Simulation summary

When Cd2BeSSe2 in Cm is calculated with DFT-HSE06, the atomic volume is 23.3 Å³/atom.
We ran WC on Ga5FeTa in P4/mmm and found that its atomic volume is 15.3 Å³/atom.
When Sn7Si5 in Pm is calculated with PET-MAD-S 1.6 (machine-learned potential), the atomic volume is 28.2 Å³/atom.
When ordered ZnGe0.5Sn1.5O3 in Cm is calculated with DFT-r2SCAN, the atomic volume is 16.4 Å³/atom.
We ran DFT-r2SCAN on Na2ScTiO4 in P2/m and found that its atomic volume is 11.2 Å³/atom.
We ran rVV10 on Fe2UGe2 in I4/mmm and found that its atomic volume is 16.1 Å³/atom.
When ordered BeGe0.5Si0.5As2 in P1 is calculated with PET-OMAD-S (machine-learned potential), the atomic volume is 19.2 Å³/atom.
When MnCd3Te4 in R3m is calculated with SevenNet-l3i5 (machine-learned potential), the atomic volume is 35.2 Å³/atom.
When MnAl6Si2 in P-62m is calculated with DFT-r2SCAN, the atomic volume is 15.1 Å³/atom.
We ran DFT-PBEsol on NiMnBa2As2N in P1 (spins up-up-down) and found that its atomic volume is 20.3 Å³/atom.
When Cu3WTi3 in R3m is calculated with SevenNet-0 (machine-learned potential) (remark: doubtful: it relaxed to a cell whose proportions differ from the given one's by over 8%), the atomic volume is 14.9 Å³/atom.
We ran SevenNet-0 (machine-learned potential) on PdMo8 in I4/mmm and found that its atomic volume is 15.8 Å³/atom.